First-principles data

At the PET-MAD-S 1.6 (machine-learned potential) level, CsKAgScCl6 (P4/nmm, No. 129) (remark: without LO-TO splitting) shows an ω_max(Γ) of 313 cm⁻¹. At the PET-OMat-S (machine-learned potential) level, TiWPS (P-6m2, No. 187) (remark: without LO-TO splitting) shows an ω_max(Γ) of 387 cm⁻¹. At the SevenNet-l3i5 (machine-learned potential) level, a two-dimensional structure of NbO2 (remark: without LO-TO splitting) shows an ω_max(Γ) of 685 cm⁻¹. At the MACE-MPA-0+D3(BJ) (machine-learned potential) level, NaBa4Sb3O (I4/mcm) (remark: without LO-TO splitting) shows an ω_max(Γ) of 287 cm⁻¹. According to DFT (PBE), orthorhombic MgGeN2 (Pna21) (-2.25% biaxial strain in the (001) plane, other dimensions held) (remark: without LO-TO splitting) has an ω_max(Γ) of 778 cm⁻¹. According to DFT (PBEsol), Zn2SSe (P3m1) (remark: without LO-TO splitting) has an ω_max(Γ) of 332 cm⁻¹. At the MACE-MPA-0 (machine-learned potential) level, CdGa2Bi2 (Cmmm, No. 65) (remark: without LO-TO splitting) shows an ω_max(Γ) of 141 cm⁻¹. At the DFT (PBE) level, CdPtF6 (R-3) (on the lattice of ZnPtF6) (remark: without LO-TO splitting) shows an ω_max(Γ) of 594 cm⁻¹.